## ZnGeN₂ (P3m1, trigonal), at the lattice parameters of ZnSiN₂
CHGNet 0.3.0 (machine-learned potential) results
Hill shear modulus: 28.17 GPa
polycrystalline Young's modulus (Hill): 81.23 GPa
single-crystal elastic constant C11: 274.1 GPa
single-crystal elastic constant C12: 215.1 GPa
single-crystal elastic constant C13: 189.5 GPa
single-crystal elastic constant C33: 354.4 GPa

## ordered Ga₀.₅Al₀.₅N (P3m1, trigonal)
DFT (PBEsol) results
effective mass of electrons: 0.23 mₑ

## Ba₂GaTaO₆ (P4/mmm, tetragonal)
DFT (PBE) results
density: 7.554 g/cm³
mean nearest-neighbour distance: 2.159 Å
lattice constant a: 4.054 Å
lattice parameter c: 8.310 Å
average distance from the Ga site to its 6 nearest neighbors: 2.077 Å

## B2 LiPd
r2SCAN meta-GGA results
near-Fermi-level density of states (DOS, window half-width ≈ 0.2 eV): 0.286 states/eV per atom
mean Fermi speed: 8.452 10⁵ m/s